Calculated properties

1. a shorted capacitor of polar (Pca21) Hf0.5Zr0.5O2 (001) between RuAl(110) electrodes, 8 cation planes thick, ordered alloy, CsCl-type RuAl strained to fit the film, abrupt single-domain model, polarization counted from cubic fluorite, with 1/2 O removed and 1/2 F added for each outermost cation at its top interface, polarized away from the top interface, at the interface that the polarization points toward: r2SCAN+rVV10 (remark: not checked against measurements; the film reconstructed here) areal density of contacts from the film's Zr to the electrode's Al 6.3 per nm², shortest length of contacts from the film's Zr to the electrode's Al 2.80 Å, mean length of contacts from the film's Zr to the electrode's Al 3.04 Å, areal density of contacts from the film's Hf to the electrode's Al 6.3 per nm², shortest length of contacts from the film's Hf to the electrode's Al 2.82 Å, mean length of contacts from the film's Hf to the electrode's Al 3.19 Å
2. pristine AlN (101̄0) facet, Zr atom (in C9H17N2Zr; bonded to 2 N and 5 C, and to 2 N and Al of the surface) of reacted ZrCp(NMe2)3 (split into C9H17N2Zr (on Al and N) and C2H6N (on Al)), coverage 0.59 per nm²: r2SCAN+rVV10 (remark: other products may be lower) bond length Zr-Al (to the surface) 2.70 Å, height above the adsorbate-free surface's top heavy atom 1.7 Å
3. Ti_2 on hydroxylated α-Al₂O₃(0001) (15.3 bridging OH nm⁻²), lowest form found, including any reaction with the surface: HSE06+D3(BJ)//r2SCAN+rVV10 (remark: the same calculation in r2SCAN+rVV10 missed its lab check; includes the adatoms' reaction with the surface's H; it reacts with the surface, and a lower structure may well be missing) binding energy per atom against isolated adatoms (positive if bound) -1.22 eV
4. cation–anion codoped Pca2₁ Hf₀.₅Zr₀.₅O₂ (Sc on 3.12% of cation sites, H on 1.56% of anion sites), stress-free, one quasi-random Zr16Hf15ScO63H cell, single domain, axis 1 the long one and 3 along the polarization as counted from fluorite: r2SCAN+rVV10 (remark: not checked against measurements) piezoelectric constant d33 -2.2 pm/V, piezoelectric constant d31 -2.3 pm/V, piezoelectric constant d32 -2.5 pm/V, piezoelectric constant d15 -2.5 pm/V, piezoelectric constant d24 7.1 pm/V, piezoelectric constant d33,f of a clamped film (along c) -3.69 pm/V
5. Al (Fm-3m), randomly placed Ag atoms on Al sites, 5.8 per 100 lattice sites: r2SCAN on PBEsol geometries density of states at the Fermi level 0.34 states/(eV atom)
6. amorphous indium gallium zinc oxide with an atomic ratio of In:Ga:Zn = 2:3:1, In atom (bonded to 6 O; 3.53 Å from the defect) at interstitial H (charge +1; as a hydroxyl; nearest metals Ga at 2.5 Å, Zn at 2.6 Å, Zn at 2.8 Å, In at 2.9 Å and In at 2.9 Å): DFT-r2SCAN (remark: such values missed their lab check, which had only other elements; a learned potential made the glass) quadrupole coupling C_Q of ¹¹⁵In -274 MHz, field-gradient asymmetry η 0.83
7. 4H-SiC, Al_Si-B_Si pair, 4H polytype, charge 0, on the Si site with 4 C at 1.88 to 1.89 Å and the Si site with 4 C at 1.89 to 1.90 Å, atom: B with 3 C at 1.60 to 1.66 Å, part of the defect: PBEsol ΔSCF on r2SCAN geometries (remark: such values missed their lab check, which had only other elements; less sure, as charge may have moved towards the hole) core-level B 1s binding-energy shift (relative to B on Si's site at charge -1) 0.52 eV
8. amorphous GaZnO_x (Ga/Zn = 1/1), O atom (bonded to 1 Ga and 3 Zn at 1.87 to 2.08 Å), defect-free, quenched sample 8: LAK on r2SCAN geometries (remark: such values missed their lab check; a learned potential made the glass) quadrupole coupling C_Q of ¹⁷O -1.77 MHz
9. clean GaN(101̄0) with one Mg atom substituted at the nearest same-type surface site not bonded to the reaction site, reaction NH3(g) → NH2* + H* (dissociative adsorption; NH2 goes to the Ga atom and H to the N atom) at two bonded surface atoms (bare Ga and bare N), 1.32 nm² cell: RPBE//r2SCAN+rVV10 (remark: not checked against measurements) reaction energy (from the separated reactants to the product) -1.84 eV
10. orthorhombic Hf0.5Zr0.5O2(100) on amorphous SiO2, O atom (bonded to 2 Zr at 2.01 to 2.25 Å and 1 Hf at 2.08 Å; 2.4 Å from the defect's centre; 3.1 Å into the orthorhombic Hf0.5Zr0.5O2 from the interface) at an O vacancy (charge +2; 4.5 Å into the orthorhombic Hf0.5Zr0.5O2 from the interface) in a stack: r2SCAN ΔSCF on HSE06 geometries (remark: atoms' shifts narrowly missed their lab check; one small model of the interface; the alloy is an ordered stand-in; includes a wider rearrangement of the stack) core-level O 1s binding-energy shift (relative to the mean line inside the orthorhombic Hf0.5Zr0.5O2 without the defect) 0.13 eV
11. NbSi2 (P6222), K on Nb's site: RPBE on r2SCAN geometries (remark: not checked against measurements) solution energy (against bulk K and bulk Nb) 7.17 eV
12. H at the Cu(111)/Al-terminated wurtzite AlN(0001) coincidence interface, one solute atom per 0.72 nm², matched at 13:9 surface cells, rotated by 13.9°, AlN strained by -2.2% and -2.2%: DFT-PBEsol (remark: not checked against measurements; an idealized interface, with no sites tried inside the AlN) segregation energy from an interstitial site in bulk Cu (negative if bound) (most stable site) -0.19 eV
13. shorted metal-ferroelectric-metal structure of Pca2_1 HfO₂(001) with Mo(110) as top and bottom electrodes, 8 cation planes thick, bcc Mo strained to fit the film, abrupt single-domain model, polarization counted from cubic fluorite, with 1/2 O removed and 1/2 N added for each outermost cation at its top interface, polarized away from the top interface, planes counted from the interface that the polarization points away from: r2SCAN+rVV10 (remark: not checked against measurements) density of states at the Fermi level in cation plane 7 0.0071 per eV per cation, density of states at the Fermi level in cation plane 8 0.18 per eV per cation
14. (CH₃)₃CNH₂* → CH₃C(CH₂)(CH₃)NH₂* + H* on EtCp-precovered Rh(111) (1.9 EtCp/nm²), 1.57 nm² cell: r2SCAN+rVV10//rev-vdW-DF2 (remark: the same calculation in rev-vdW-DF2 missed its lab check on clean surfaces' barriers; the slab's lower magnetic state isn't used) activation barrier from the adsorbed reactant 0.74 eV
15. H at an interstitial site in amorphous In-Ti oxide (In:Ti = 5:1 at. ratio), charge -1, as a hydroxyl whose O is bonded to In at 2.23 Å, In at 2.34 Å, In at 2.38 Å, with the next O 1.85 Å from H: DFT-r2SCAN (remark: a learned potential made the glass; this method's wavenumbers just missed their lab check) harmonic O-H stretch wavenumber 3450 cm-1, O-H bond length 0.980 Å, Bader charge of H 0.60 e
16. HfZrO₄ (Pc, no. 7), C_O-Sr_Hf pair, polar orthorhombic phase, Hf and Zr in alternate (001) planes, charge -1, spin 1/2, on the O site with 2 Hf and 1 Zr at a mean 2.11 Å, about C1 symmetry, nucleus: O with 2 Hf at 2.16 to 2.46 Å and 2 Zr at 2.18 to 2.19 Å, 2.65 Å from the atom with the most spin: DD-PBE0 on HSE06 geometries isotropic ¹⁷O hyperfine coupling a -14.1 MHz, axial ¹⁷O hyperfine coupling b (A∥ = a + 2b) -4.43 MHz, quadrupole coupling eQVzz/h of ¹⁷O 1.19 MHz, net spin on the atom (in its Voronoi cell) 0.030 electrons
17. monoclinic P21/c HfO₂ co-doped with Ca (3.12%) and Mo (3.12%) on the cation sublattice, stress-free, one quasi-random Hf30CaMoO64 cell: r2SCAN+rVV10 mean Bader charge of Ca 1.57 e, mean Bader charge of Hf 2.72 e, mean Bader charge of Mo 2.85 e, mean Bader charge of O -1.34 e
18. Ge(110) surface with each top-layer Ge bonded to one H, after 4.4 O/nm² are adsorbed, removal of one surface atom as Ge(g), 1.36 nm² cell: RPBE//r2SCAN+rVV10 (remark: not checked against measurements; an upper bound) removal energy (at the easiest site found, with any ligands taken from the surface) 5.77 eV
19. the transition state of the gas-phase protolysis RhCl3 + PH3 → Rh(PH2)Cl2 + HCl, triplet path: ωB97X-D3(BJ) H-Cl distance (forming bond) 1.54 Å, H-Cl Mayer bond order (forming bond) 0.49
20. tetragonal (P42/nmc) HfO₂:Y with Y at a cation-site fraction of 6.25% and compensating V_O at an O-site fraction of 1.56%, clamped to the polar phase's (001) plane at -2% biaxial strain, in its own lowest orientation, one quasi-random Hf30Y2O63 cell: HSE06 on r2SCAN+rVV10 geometries (remark: the same calculation in r2SCAN+rVV10 missed its lab check) energy relative to the polar Pca21 film 27.7 meV per formula unit
21. dissociation of adsorbed SiFI₂ into adsorbed SiFI and I on Mo/Si-terminated tetragonal MoSi₂(110): optB88-vdW//rev-vdW-DF2 (remark: the same calculation in rev-vdW-DF2 missed its lab check; the top lies below the separated reactants or products) activation barrier from the adsorbed reactant 0.13 eV
22. h-BN (P6₃/mmc, no. 194), N_B-Hᵢ pair, at the measured lattice, charge -2, spin 1/2, about C1 symmetry, nucleus: N with 3 B at 1.42 to 1.53 Å, 2.49 Å from the atom with the most spin: DD-PBE0 on HSE06 geometries isotropic ¹⁴N hyperfine coupling a 7.05 MHz, axial ¹⁴N hyperfine coupling b (A∥ = a + 2b) 1.10 MHz, quadrupole coupling eQVzz/h of ¹⁴N -0.57 MHz, net spin on the atom (in its Voronoi cell) 0.017 electrons
23. otherwise H-covered diamond(001)-2×1, reaction SiH3* → SiH2* + H* (decomposition of an adsorbed fragment; the group's H moves to a surface C atom that is bonded to its site) at the two atoms of one dimer (C-SiH3 and bare C), 1.01 nm² cell: r2SCAN+rVV10 (remark: not checked against measurements) reaction energy -0.56 eV
24. Si0.5Ge0.5(100), with OH on each dimer's Si and H on its Ge, on alternate sides of the row, those unreacted Ge-H bonds that were held in place (3 per cell) around the step O-H* + Hf(NMe2)4 → O-Hf(NMe2)3* + HNMe2, 1.2 nm² cell: finite-field PBEsol (remark: not checked against measurements; one random arrangement of the alloy; each bond is taken as a local mode) summed infrared intensity of their stretches (before the step, field normal to the surface) 83 km/mol